## hexagonal YCdGe in #194
PET-OMat-S (machine-learned potential) results
bulk modulus: 65 GPa